DFT results

Sc2SbSe (space group Pmmn)
functional: DFT (r2SCAN)
mean interband ε2 from 800 to 2500 nm: 8.2

Ti2NiPtCu2Al2 (space group P-4m2)
functional: DFT (r2SCAN)
volume: 14 Å³/atom

Sc6Ni5Rh (space group Cmmm)
functional: DFT (r2SCAN)
electrons per atom (filled shells, Sc 3d): 1.9
band centre from the Fermi level (filled shells, Sc 3d): -2.28 eV
electrons per atom (filled shells, Ni 3d): 8.9
band centre from the Fermi level (filled shells, Ni 3d): -2.08 eV
electrons per atom (filled shells, Rh 4d): 8.5
band centre from the Fermi level (filled shells, Rh 4d): -2.97 eV

AgGa4Te7 (space group Pmn21)
functional: r2SCAN+rVV10
energy above hull: 105 meV/atom
cohesive energy: 2.97 eV/atom
density: 5.15 g/cm³
formation energy with spin-orbit coupling: -0.232 eV/atom